Simulation summary

formula  space group  system  experiment  theory  remark  result
CoPt2  Immm  on the lattice of RhPt2  -  hybrid DFT (HSE06)  without LO-TO splitting  ω_max(Γ) 205 cm⁻¹
tetragonal TiNi3Cu2  P4/mmm  -  -  DFT (PBEsol)  -  mean atomic volume 11.5 Å3/atom
rhombohedral Ta3Mo3Sb2  R32  -  -  hybrid DFT (HSE06)  -  theoretical E_gap 0.00 eV
orthorhombic copper metasilicate  Pmma  -3% uniaxial strain parallel to [010]  -  PBEsol+DMFT  not the ground state  highest long-lived on-site d-electron moment in the paramagnetic (PM) phase 0.851 μB; max. instantaneous d moment 0.934 μB
CsLiHgS2  I-4m2  -  -  DFT (PBEsol)  -  CBM effective mass 0.21 m_0
tetragonal Y4Ir2AgAuC2  I4/mmm  -  -  hybrid DFT (HSE06)  -  bulk modulus 126 GPa
tetragonal CrMoNi8  P4/m  -  -  WC  -  electronic DOS in a window of about ±0.2 eV centered on the Fermi energy 1.173 states/eV per atom
triclinic CsYIn2BrCl5  P1  -  -  DFT (r2SCAN)  -  mean atomic volume 36.3 Å3/atom
rhombohedral HgZn4S3Se2  R3m  -  -  DFT (PBEsol)  -  mean atomic volume 21.5 Å3/atom
tetragonal HgMg4S5  I-4m2  -  -  AM05  -  CBM effective mass 0.27 m_0
tetragonal Na2Li2Cl3Br  P4/mmm  -  -  MACE-MPA-0+D3(BJ) (machine-learned potential)  -  mean atomic volume 20.0 Å3/atom
tetragonal Pd5SnAs  P4/mmm  -  -  DFT (r2SCAN)  -  electronic DOS in a window of about ±0.2 eV centered on the Fermi energy 0.483 states/eV per atom
rhombohedral In2Al3N5  R3m  -  -  r²SCAN+D3(BJ)  -  static ε_r 9.7
Pt3Au  P4/mmm  -  -  rev-vdW-DF2  -  electronic DOS in a window of about ±0.2 eV centered on the Fermi energy 1.530 states/eV per atom; mean Fermi speed 3.153 10⁵ m/s
trigonal BaMgAsH  P3m1  -  -  GLLB-SC  doubtful  CBM effective mass 0.39 m_0
monoclinic SrPbC4N4S4  C2  -  -  DFT (PBEsol)  -  theoretical minimum direct band gap 2.875 eV
monoclinic ZrTiSi2  P2_1/m  -  -  DFT (PBEsol)  -  electronic DOS in a window of about ±0.2 eV centered on the Fermi energy 0.291 states/eV per atom; Hill shear modulus 98.97 GPa; E_VRH 244.0 GPa; polycrystalline Poisson's ratio ν (Hill average) 0.232; longitudinal sound velocity v_l (polycrystalline) 7.481 km/s; S-wave velocity of the polycrystalline material 4.417 km/s
tetragonal HfIrCu2  P4/mmm  -  -  rev-vdW-DF2  -  enthalpy of formation -0.34 eV/atom
hexagonal Mg3Cu2Ag3  P-62m  -  -  AM05  -  mean atomic volume 16.4 Å3/atom
FeB-type hafnium monosilicide  Pnma  shear strain of +2.25% between the [010] and [100] directions  -  DFT (r2SCAN)  -  lowest optical-branch frequency at the BZ center (negative for an imaginary mode) 108.7 cm⁻¹
hexagonal tungsten disilicide  -  -1% uniaxial strain parallel to [1-100]  WSi2 (hexagonal, P6222): band gap 0.4 eV (film, resistivity vs temperature)  hybrid DFT (HSE06)  -  theoretical E_gap 0.49 eV
tetragonal Ba3Lu2O7  I4/mmm  at 6 gigapascals  -  DFT (r2SCAN)  -  mean atomic volume 15.9 Å3/atom
Zn7S4Se3  R3m  -  -  r²SCAN+D4  -  mean atomic volume 20.7 Å3/atom
orthorhombic SrCaZnAs2  Cmc2_1  (100) in-plane biaxial strain of -0.8%  -  DFT (r2SCAN)  -  theoretical E_gap 1.02 eV
tetragonal Nb3S2  I4/mmm  -  -  HSE06+D3(BJ)  -  mean atomic volume 15.4 Å3/atom
YTiN2  R-3m  -  -  PET-OMat-S (machine-learned potential)  -  enthalpy of formation -1.68 eV/atom
PtPdSe4  C2/m  -1.5% biaxial strain in the (100) plane  -  r²SCAN+D3(BJ)-ATM  -  mean atomic volume 20.5 Å3/atom
trigonal Ta2Nb4C3  P-3m1  -  -  PET-OMAD-S (machine-learned potential)  -  C44 52.26 GPa; polycrystalline Poisson's ratio ν (Hill average) 0.331; longitudinal sound velocity v_l (polycrystalline) 5.433 km/s; S-wave velocity of the polycrystalline material 2.732 km/s; Θ_D (elastic) 380.7 K
tetragonal HfZrRu2Bi2  P-4m2  with the lattice vectors of HfZrRu2Sb2  -  DFT (r2SCAN)  without LO-TO splitting  ω_max(Γ) 208 cm⁻¹
tetragonal Al5N2As3  I-4m2  -  -  PET-OMat-S (machine-learned potential)  -  Hill shear modulus 55.75 GPa; E_VRH 140.9 GPa; C11 188.7 GPa; C12 55.45 GPa; C13 67.76 GPa; C33 141.4 GPa
orthorhombic LuCu4Ga  Cmmm  -  -  vdW-DF2  doubtful: it includes the strain energy of another functional's geometry  enthalpy of formation -0.13 eV/atom
Ti2S  P-3m1  on the lattice of Zr2S  unstrained Ti2S (Pnnm): band gap 0 eV (metallic, no gap)  PBEsol+DMFT  -  theoretical E_gap 0.00 eV